Computed values

When hydrogen substituting for oxygen (H_O) in amorphous InGaZnO4 generated with a cooling rate of 270 K/ps (Fermi level at the conduction-band minimum, relative to ½O2 and ½H2) is calculated with DD-PBE0 (remark: a learned potential made the glass; not checked against measurements; some of its traps are shallow in r2SCAN, and may ionise in a larger cell), the standard deviation of the formation energy over sites, charge state -1 is 0.64 eV.

When an O vacancy holding one H in amorphous In-Zn oxide (In:Zn = 2:1) (Fermi level at the conduction band minimum, against ½O2 and ½H2) is calculated with DD-PBE0 (remark: a learned potential made the glass; not checked against measurements; some of its traps are shallow in r2SCAN, and may ionise in a larger cell), the standard deviation of the formation energy over sites, charge state -1 is 0.71 eV.

We ran DD-PBE0 on a-In-Ga-Zn-O (In:Ga:Zn = 1:4:1) containing an H_i defect (EF − E_CBM = 0, Δμ = 0 with respect to ½H2) (remark: a learned potential made the glass; not checked against measurements; some of its traps are shallow in r2SCAN, and may ionise in a larger cell) and found that its standard deviation of the formation energy over sites, charge state -1 is 0.33 eV.

We ran HISS on interstitial H in non-crystalline Ga-Zn oxide of metal ratio Ga:Zn = 5:1 (EF − E_CBM = 0, Δμ = 0 with respect to ½H2) (remark: a learned potential made the glass; not checked against measurements) and found that its standard deviation of the formation energy over sites, charge state +1 is 0.23 eV and its intersite standard deviation of the energy of formation at charge -1 (hydride centres only at charge -1) is 0.35 eV.

We ran r2SCAN on N on O's site in amorphous In-Ga-Zn oxide (In:Ga:Zn = 2:1:1) (Fermi level at the conduction band minimum, against ½N2 and ½O2) (remark: a learned potential made the glass; not checked against measurements, and a related check on crystals missed) and found that its standard deviation of the formation energy over sites, charge state +1 is 0.38 eV and its standard deviation of the formation energy over sites, charge state -1 is 0.25 eV.

We ran HSE06 on a-In-Ga-Zn-O (In:Ga:Zn = 5:1:3) containing an O_i defect (EF − E_CBM = 0, Δμ = 0 with respect to ½O2) (remark: a learned potential made the glass; not checked against measurements, and a related check on crystals missed) and found that its standard deviation of the formation energy over sites, charge state 0 is 0.22 eV and its standard deviation of the formation energy over sites, charge state -2 is 0.42 eV.

When a single H substituting for one O in amorphous In–Ga oxide of composition In:Ga = 1:1 (Fermi level at the conduction-band minimum, relative to ½O2 and ½H2) is calculated with HSE06 (remark: a learned potential made the glass; not checked against measurements), the standard deviation of the formation energy over sites, charge state +1 is 0.39 eV.

When F on O's site in amorphous In-Ga-Zn oxide (In:Ga:Zn = 5:1:6) (Fermi level at the conduction band minimum, against ½F2 and ½O2) is calculated with HSE06 (relaxed in HSE06) (remark: a learned potential made the glass; not checked against measurements; some sites trap no further electrons; some of its traps are shallow in r2SCAN, and may ionise in a larger cell), the standard deviation of the formation energy over sites, charge state -1 is 0.60 eV.

When O vacancy in amorphous In–Ga–Zn–O with a cation ratio In:Ga:Zn of 2:1:3 (EF − E_CBM = 0, Δμ = 0 with respect to ½O2) is calculated with HISS (remark: a learned potential made the glass; not checked against measurements; some of its traps are shallow in r2SCAN, and may ionise in a larger cell), the standard deviation of the formation energy over sites, charge state 0 is 0.42 eV.

When an O vacancy holding one H in amorphous In-Ga-Zn oxide (In:Ga:Zn = 3:1:1) (Fermi level at the conduction band minimum, against ½O2 and ½H2) is calculated with DD-PBE0 (remark: a learned potential made the glass; not checked against measurements; some of its traps are shallow in r2SCAN, and may ionise in a larger cell), the standard deviation of the formation energy over sites, charge state -1 is 0.66 eV.